First-principles data

Formula; Symmetry; Method; ωp [eV]; rms Fermi velocity ⟨v_F²⟩^(1/2) [×10⁵ m/s]; Electrical resistivity times electron MFP [×10⁻¹⁶ Ω m²]; Minimum plasma frequency [eV]; Maximum plasma frequency [eV]; ρ × λ (best axis) [×10⁻¹⁶ Ω m²]
SrPtAuBi2; P21/m; r2SCAN+rVV10; 3.29; 5.93; 28.9; 2.35; 4.08; 19.9
Sc3CuIn3Si2; P-62m; r2SCAN; 3.41; 4.32; 18.8; 2.90; 3.64; 16.5
Sc6CuZn5; Cmmm; r2SCAN; 4.38; 4.29; 11.4; 4.20; 4.56; 10.5
Li4RhIrGa2; P-4m2; r2SCAN; 5.91; 7.78; 11.4; 5.71; 6.00; 10.8
Fe2Pd2Au; C2/m; r2SCAN; 5.74; 6.07; 11.9; 5.66; 5.82; 11.3
SrAg4Zn2; I4/mmm; r2SCAN; 5.44; 7.94; 14.5; 5.33; 5.66; 13.8
NiPt3Ge4; Pm; r2SCAN; 4.24; 6.16; 18.3; 3.71; 4.65; 15.8
YPdAu2; Fmmm; r2SCAN; 5.27; 7.93; 14.6; 4.77; 6.08; 11.1
LaPtCuAl2; P4/nmm; r2SCAN; 4.54; 4.53; 11.7; 3.21; 5.07; 9.20
Pd2Au8In; C2/m; r2SCAN; 6.99; 9.89; 10.3; 6.73; 7.16; 9.76
HfTiV2Ge2; I4mm; r2SCAN; 3.24; 4.04; 19.6; 2.09; 3.68; 15.6
Hf6NbAl5; Cmmm; r2SCAN; 2.64; 3.00; 22.4; 2.39; 2.85; 19.6
Pd5AuP; P4/mmm; r2SCAN; 4.12; 4.90; 15.5; 3.52; 4.39; 14.2
Sr2AgAu3; Cm; r2SCAN; 4.34; 7.91; 21.5; 3.78; 4.83; 17.2
Ce5N4F; C2/m; r2SCAN; 3.02; 3.35; 22.1; 2.31; 3.37; 18.0
USbS; P4/nmm; r2SCAN; 4.17; 5.61; 25.5; 0.62; 5.09; 17.6
CaAg5Zn7; Imm2; r2SCAN; 5.39; 7.64; 14.1; 5.20; 5.57; 13.3
Mn4RhPd3; Pmmm; r2SCAN; 3.32; 4.02; 19.7; 2.89; 3.86; 14.5
SrAg2In2; I4/mmm; r2SCAN; 6.03; 8.71; 12.3; 4.90; 6.52; 10.6
NbV2WMo5; Cmc21; r2SCAN; 6.22; 6.81; 9.30; 5.84; 6.80; 7.92
VMnFe4; P2/c; r2SCAN; 3.60; 3.08; 13.5; 2.68; 4.80; 8.11
Fe4Zn; Fmmm; r2SCAN; 6.18; 5.80; 9.23; 5.29; 6.78; 6.69
BaPtCuBi2; P21/m; r2SCAN+rVV10; 3.48; 5.66; 24.8; 2.59; 4.10; 19.2
ZrTi2Ni2Pd2As4; Pm; r2SCAN; 0.92; 1.98; 125; 0.68; 1.11; 90.6